DFT results

Sr5Cu in Cm by r²SCAN → plasma frequency 1.60 eV, rms Fermi velocity 2.86 ×10⁵ m/s, resistivity times mean free path 63.3 ×10⁻¹⁶ Ω m², lowest plasma frequency 1.28 eV, highest plasma frequency 1.82 eV, resistivity times mean free path along best axis 50.4 ×10⁻¹⁶ Ω m²
PtAgAu2 in Cmmm by r²SCAN → plasma frequency 6.42 eV, rms Fermi velocity 9.38 ×10⁵ m/s, resistivity times mean free path 11.5 ×10⁻¹⁶ Ω m², lowest plasma frequency 5.93 eV, highest plasma frequency 6.68 eV, resistivity times mean free path along best axis 10.3 ×10⁻¹⁶ Ω m²
La4GeAsN in Cmcm by r²SCAN+rVV10 → plasma frequency 2.38 eV, rms Fermi velocity 3.30 ×10⁵ m/s, resistivity times mean free path 31.7 ×10⁻¹⁶ Ω m², lowest plasma frequency 1.47 eV, highest plasma frequency 2.77 eV, resistivity times mean free path along best axis 24.8 ×10⁻¹⁶ Ω m²
YRh2Pd3 in Cmmm by r²SCAN → plasma frequency 5.08 eV, rms Fermi velocity 4.57 ×10⁵ m/s, resistivity times mean free path 9.42 ×10⁻¹⁶ Ω m², lowest plasma frequency 4.16 eV, highest plasma frequency 5.58 eV, resistivity times mean free path along best axis 7.36 ×10⁻¹⁶ Ω m²